Computed values

Al-site W at the [001] symmetric tilt Σ5 (310) boundary in the L1₂ intermetallic Al$_3$Sc (one impurity atom per 1.06 nm²) was studied in RPBE (remark: not checked against measurements), where its E$_{seg}$ at the most stable segregation site, relative to a substitutional site in bulk Al$_3$Sc (negative if bound) equals -1.32 eV.